First-principles data

TiZnSn (space group Amm2) | r2SCAN | plasma frequency: 3.70 eV | rms Fermi velocity: 4.63 ×10⁵ m/s | resistivity times mean free path: 17.9 ×10⁻¹⁶ Ω m² | lowest plasma frequency: 3.25 eV | highest plasma frequency: 4.09 eV | resistivity times mean free path along best axis: 14.9 ×10⁻¹⁶ Ω m²
C10H16CdN2O4S4 (space group P-1, No. 2) | r2SCAN+rVV10 | hole mass (at 7° from [111]): 1.5 m_e | hole mass (at 18° from a): 4.2 m_e
Sc2Ni12Si7 (space group P-3) | r2SCAN | mean Bader basin volume (Sc): 10.4 Å³ | mean Bader basin volume (Ni): 12.4 Å³ | mean Bader basin volume (Si): 12.4 Å³
A-site-ordered BaNdMn2O6 | r2SCAN | mean spins with what they induce (Mn): 3.49 μB